Simulation summary

| Crystal | Case | Functional | Remark | Result |
|---|---|---|---|---|
| gas-phase dissociation Hf(MeCp)(NMe2)⁺ (rearranged) → Hf(NMe2) + MeCp⁺ | - | ωB97M-V//ωB97X-D3(BJ) | not checked against measurements; a ground state's spin is unsure | dissociation energy D_0 6.67 eV |
| Si3N4 | Si PKA, β-Si3N4 lattice, 182 atoms, T = 0 K, one run, 22.6 eV primary knock-on atom with 4 bonds to N, launched about 3° from directly towards one bond partner, at 3° to the vector to a bonded neighbour and 90° to c, aimed to pass 0.1 Å from the N atom 1.7 Å ahead | PBEsol on r2SCAN geometries | not checked against measurements | excess energy of the relaxed damaged cell over the undamaged cell 8.85 eV |